Formula & Theory & Remark & 0 K thermochemical threshold energy [eV] \\
\hline
the gas-phase dissociative electron attachment e⁻ + SeH(SiMe3) → Se(SiMe3)⁻ + H & B2GP-PLYP-D3(BJ)//ωB97X-D3(BJ) & not checked against measurements & 0.79 \\
gas-phase dissociative ionization e⁻ + RuMe3 → RuMe2 + CH3⁺ + 2 e⁻ & ωB97M-V//ωB97X-D3(BJ) & not checked against measurements & 12.14 \\